zinc-blende GaP, Nb<sub>Ga</sub> defect, charge +1, spin 1/2, about D2d symmetry, nucleus: P with 4 Ga at 2.35 to 2.36 Å, 4.55 Å from the atom with the most spin, mean of 4 alike by PBEsol on HSE06 geometries (remark: the isotropic part lacks core polarization; in a test radical the isotropic part was over 25% off the all-electron value) => isotropic ³¹P hyperfine coupling constant -1.67 MHz, anisotropic part of the ³¹P hyperfine tensor, (A∥ − a<sub>iso</sub>)/2 1.32 MHz
zinc-blende InP (space group F-43m), S<sub>P</sub>–V<sub>In</sub>, charge 0, spin 1, about Cs symmetry, nucleus: P with 3 In at 2.52 to 2.53 Å, 3.99 Å from the atom with the most spin by HSE06 (remark: the ground state is unsure; the isotropic part lacks core polarization) => isotropic ³¹P hyperfine coupling constant 111 MHz, anisotropic part of the ³¹P hyperfine tensor, (A∥ − a<sub>iso</sub>)/2 8.79 MHz